Task: estimate the mBJ result for Ga on the C site in CSiO4 [I41md] (12.5% Ga substitution).
Answer: total magnetization of the cell 1 μB and largest local spin magnetic moment μ_spin 0.460 μB

Q: What does SevenNet-0 (machine-learned potential) give for the (1 0 0) surface plane of ordered Ga0.4Al0.6As [Imm2] (thickness t = 4.1 Å)?
A: The surface formation energy is 0.4 J/m^2.

Q: What does DFT-PBE give for the (1 0 0) surface plane of scrutinyite-type tin(IV) oxide (thickness t = 4.7 Å)?
A: The ionization potential (IP) is 7.7 eV.
Experiment gives SnO2 (P42/mnm) an ionisation energy of 8.6 eV.

Q: What does DFT-PBEsol give for Si on the Al site (next to 1 Bi and 3 Sb) in Al3GaSb3Bi [Pmm2] (site fraction 1/12)?
A: The calculated largest energy gap near the Fermi level is 0.323 eV and the calculated HOMO-LUMO energy gap ΔEHL is 0.000 eV.

Q: What does PET-OMAD-S (machine-learned potential) give for the (0 0 1) surface plane of lautite (CuAsS) (thickness t = 8.2 Å)?
A: The surface formation energy is 1.0 J/m^2.

Task: estimate the DFT (LDA) result for a neutral H interstitial defect in NbMo2CN2 [P3m1] (supercell size: 24 atoms, reference: pure elements) (remark: doubtful: it includes the strain energy of another functional's geometry).
Answer: defect formation energy 0.3 eV

Q: What does DFT-PBE give for HfTa2NbC4 [Cmmm]?
A: The E_form is -0.7 eV per atom.

Q: What does DFT-PBE give for the (1 0 0) surface plane of ordered Sc0.8In0.2N [I4/m] (thickness t = 10.8 Å)?
A: The mean distance to the closest neighbouring atom is 2.159 Å, the distance between the top and bottom atomic planes of the slab is 9.947 Å and the closest atom–atom distance is 2.015 Å.

Task: estimate the PBE+D3(BJ) result for In3Ga3Se5Te [Cm].
Answer: directionally averaged hole effective mass (harmonic mean) 0.142 m₀

Task: estimate the DFT-PBEsol result for delta-AuSn.
Answer: calculated energy band gap 0.0 eV
As measured, AuSn (P63/mmc) has a band gap of 0 eV (B8_1, a metal, no gap).

Q: What does DFT-PBE give for BaSn [Cmcm] (remark: doubtful)?
A: The average vF is 3.141 10⁵ m/s.

Q: What does DFT (LDA) give for In3Al2GaP5As [P1]?
A: The calculated energy band gap is 0.9 eV.

Task: estimate the DFT-r2SCAN result for a neutral O monovacancy in SbPbBiO6 [P312] (27 atoms per supercell) (remark: doubtful).
Answer: calculated largest energy gap near the Fermi level 1.291 eV

Q: What does r²SCAN+D3(BJ) give for As on the Se site (site 2 of 2) in 3R-molybdenum(IV) selenide (site fraction 1/24)?
A: The ΔE_sub is 1.5 eV.

Q: What does DFT-PBE give for the (10-10) surface plane of Mg2ZnO3 [P-3m1] (thickness t = 10.4 Å) (remark: doubtful: it includes the strain energy of another functional's geometry)?
A: The surface formation energy is 2.5 J/m^2.

Task: estimate the DFT-PBE result for Cu3Au-type PtCu3.
Answer: lattice constant a 3.730 Å, theoretical density 12.34 g/cm^3, mean distance to the closest neighbouring atom 2.638 Å and closest atom–atom distance 2.638 Å
Experimentally, it has a = 3.682 Å (ordered Cu3Au type).

Q: What does DFT-PBEsol give for rhombohedral tetraaluminium tricarbide (remark: doubtful: it includes the strain energy of another functional's geometry)?
A: The E_form is -0.1 eV per atom.
In the lab, it shows a formation enthalpy of -0.31 eV/atom.

Task: estimate the DFT-r2SCAN result for neutral antisite K on the In sublattice in KIn2Ga2 [I4/mmm] (25 atoms per supercell).
Answer: density of states within about 0.4 eV of the Fermi energy 0.303 states/eV per atom

Q: What does vdW-DF-cx give for Si9C8As [R3m] (far pair)?
A: The calculated largest energy gap near the Fermi level is 1.835 eV and the calculated HOMO-LUMO energy gap ΔEHL is 0.000 eV.

Task: estimate the r²SCAN+D3(BJ) result for an isolated sheet of SnPtS4 [C2/m] (1-layer slab).
Answer: conduction-band effective mass 0.50 m₀

Task: estimate the WC result for the (0 1 0) surface plane of ordered Ga0.5Al0.5Sb [Cm] (thickness t = 11.0 Å).
Answer: density of states within about 0.2 eV of the Fermi energy 0.282 states/eV per atom

Task: estimate the revPBE+D3 result for ordered InSe0.75S0.25 [C2/m].
Answer: conduction-band effective mass 0.11 m₀

Q: What does SevenNet-0 (machine-learned potential) give for a neutral S interstitial in NbWS2Se2 [P-6m2] (24-atom cell, from the pure elements) (remark: doubtful: it includes the strain energy of another functional's geometry)?
A: The defect formation energy is 1.7 eV.

Task: estimate the MEAM (force field) result for MgAl7 [P-6m2].
Answer: bulk modulus B 69 GPa

Q: What does DFT (LDA) give for KLi4TaO5 [P-1]?
A: The directionally averaged hole effective mass (harmonic mean) is 2.002 m₀.

Q: What does DFT-PBE give for the (0 1 0) surface plane of Sn2Si2Ge3C [Cm] (thickness t = 7.8 Å)?
A: The work function is 4.3 eV.

Q: What does DFT-r2SCAN give for B on the N site in Ti4C3N [R-3m] (site fraction 1/4)?
A: The density of states within about 0.4 eV of the Fermi energy is 0.165 states/eV per atom.

Q: What does PET-OMat-S (machine-learned potential) give for ordered FeS0.5Se0.5 [P21/m] (remark: doubtful: it includes the strain energy of another functional's geometry)?
A: The E_form is -0.4 eV per atom.

Task: estimate the DFT-PBE result for HfTi2Si3C6 [P31m].
Answer: mean atomic volume 12 Å³/atom

Q: What does DFT-r2SCAN give for the neutral Cu self-interstitial in Zr5CuSn3 [P63/mcm] (supercell size: 36 atoms, reference: pure elements)?
A: The defect formation energy is 2.1 eV.

Task: estimate the HSE06@PBE result for Sb4Se3Te3 [Pm].
Answer: calculated smallest direct gap 0.606 eV

Task: estimate the DFT-r2SCAN result for the (11-20) surface plane of CoAuIn2Al2 [R-3m] (thickness t = 8.4 Å).
Answer: surface formation energy 1.1 J/m^2